slab of GaN with SiO2-covered polar faces, Ga atom (bonded to 4 N at 1.89 to 2.20 Å; 2.0 Å from the defect's centre; 3.2 Å into the GaN from the interface at the N face (000-1) of GaN) at interstitial H (charge +1; 5.2 Å into the GaN from the interface at the N face (000-1) of GaN) in a stack / HSE06 ΔSCF (remark: atoms' shifts narrowly missed their lab check; one small model of the interface) / defect-induced shift in the Ga 2p binding energy of the same atom 1.04 eV
amorphous InGaZnO4 of low density (5.53 g/cm³), Ga atom (neighbours O at 1.77, 1.86, 1.86 and 1.88 Å; nearest metal Ga at 3.02 Å), defect-free, quenched sample 7 / LAK ΔSCF on r2SCAN geometries (remark: not checked against measurements; a learned potential made the glass) / EB(Ga 2p) − ⟨EB(Ga 2p, defect-free film)⟩ -0.21 eV
amorphous mixed oxide of indium, gallium and zinc in the atomic proportions 2:1:1, random atom, no defects / r2SCAN ΔSCF (remark: not checked against measurements; a learned potential made the glass) / mean Ga 2p core-level binding-energy shift over 14 sites (relative to the Ga mean in the defect-free film) -0.05 eV / ΔBE(Ga 2p) relative to the Ga mean in the defect-free film (min of 14 sites) -0.34 eV / XPS binding-energy shift of Ga 2p from the gallium average in the defect-free film (highest value among 14 sites) 0.42 eV / Ga 2p XPS BE shift variability between sites (1 SD, n = 14) 0.23 eV / site-averaged Ga 2p CLS in 4-fold oxygen coordination (8 sites, site BE minus mean Ga BE in the defect-free film) -0.06 eV / site-averaged Ga 2p CLS in 5-fold oxygen coordination (5 sites, site BE minus mean Ga BE in the defect-free film) -0.02 eV
gallium mononitride, Be(Ga), charge -1, atom: Ga with 4 N at 1.93 to 1.98 Å, 3.1 Å from the defect / r2SCAN ΔSCF (remark: such values missed their lab check, which had only other elements) / Ga 2p core-electron binding energy shift (ΔCEBE) relative to the pristine lattice -0.46 eV / Ga 2p BE shift due to initial-state effects, relative to the perfect lattice -0.46 eV / final-state contribution to the Ga 2p core-level shift relative to the perfect crystal 0.00 eV